DFT results

LaVSe2Te2 [P-6m2] was studied in PBE+D3(BJ), where its magnetic moment equals 0.33 μB per atom.